Calculated properties

| Compound | Space group | Method | Result |
|---|---|---|---|
| Tc$_{3}$NiPd$_{2}$ | P6$_{3}$/mmc, no. 194 | r²SCAN | V/N 13.8 A^3/atom |
| HfTaC | Pnma, no. 62 | r²SCAN | net spin moment 0.00 μB/atom |